DFT results

Formula; Case; Method; Remark; Energy barrier for the surface reaction from the adsorbed initial state [eV]
reaction Rh(EtCp)(cod)* → Rh(cyclo[CCH2CH2CHCHCH2CH2CH])(EtCp)* + H* on Rh(211); cod: 1,5-cyclooctadiene; rev-vdW-DF2; "this method missed its lab check; an adsorbate's ring lies on the surface, and has nearly left its metal"; 0.47
the reaction C2* → 2 C* on Al-terminated NiAl(100); -; optB88-vdW//rev-vdW-DF2; "the same calculation in rev-vdW-DF2 missed its lab check; the saddle has no imaginary mode on a rigid slab"; 2.14